- wurtzite CoO(0001) with 5.7 bridging OH per nm² (a model of cobalt's native oxide), reaction O-H* + Hf(NEtMe)4 → O-Hf(NEtMe)3* + HNEtMe (Hf(NEtMe)4 = tetrakis(ethylmethylamido)hafnium), 1.40 nm² cell: rev-vdW-DF2//r2SCAN+rVV10 (remark: r2SCAN+rVV10 missed its lab check on barriers; includes a rearrangement of the surface; this method nearly closes the oxide's gap) activation barrier (from the adsorbed state) 0.21 eV
- amorphous Al2O3 with 7.2 OH per nm², reaction SiMe2(NMe2)2 → SiMe2(NMe2)* + NMe2* (SiMe2(NMe2)2 = bis(dimethylamino)dimethylsilane), 1.11 nm² cell: HSE06-D3(BJ)//r2SCAN+rVV10 (remark: r2SCAN+rVV10 missed its lab check on barriers; one patch of a glass that a learned potential made; other bonds change too; the saddle covers only part of the step; the slab has a lower form) activation barrier (from the adsorbed state) 1.74 eV, transition-state energy (relative to the separated reactants) 0.34 eV